| formula | symmetry | case | lab value | functional | result |
|---|---|---|---|---|---|
| ordered Zn0.6Mg0.4S0.2Te0.8 | R3m | - | - | SevenNet-l3i5 (machine-learned potential) | Voigt–Reuss–Hill shear modulus 15.78 GPa; polycrystalline Young's modulus (Hill) 41.97 GPa; C11 64.39 GPa; C12 33.04 GPa; C13 25.05 GPa; C33 74.91 GPa |
| cubic BaFeO3 | - | - | - | OFR2 | mean density of states in a window of roughly ±0.2 eV centred on E_F 0.228 states/eV per atom; degree of spin polarisation around E_F -20.71 %; largest atomic spin magnetic moment 2.867 Bohr magnetons |
| CuCrO2 | Cmcm | - | CuCrO2 (R-3m): band gap = 3.2 eV | DD-r²SCANH | computed band-gap energy 2.93 eV |
| YLaAl4 | F-43m | - | - | r2SCAN | average volume per atom 21.4 Å3/atom |
| TaW4Ru | P-3m1 | - | - | HSE06 | formation energy -0.01 eV/atom |
| Rh2Zr3Cd | Fmmm | - | - | PBEsol | K_0 126 GPa |
| Co4PtAl5 | P4/mmm | +2.25% shear strain between [110] and [001] | - | TASK | computed band-gap energy 0.00 eV |
| BiSbTe | C2/m | at 1 GPa | - | r²SCAN+D3(BJ) | mean density of states in a window of roughly ±0.2 eV centred on E_F 0.131 states/eV per atom |
| SrLa2Ag | P4mm | - | - | PBEsol+D3(BJ) | formation energy -0.05 eV/atom |
| In6GaP4As3 | R3m | - | - | PBEsol | formation energy -0.21 eV/atom |
| ordered Sn0.375Si0.125Ge0.5 | Cm | at 1 GPa | - | LDA | mean density of states in a window of roughly ±0.2 eV centred on E_F 0.071 states/eV per atom |
| Rb2IBrF2 | Cmcm | - | - | HSE06 | computed band-gap energy 3.08 eV |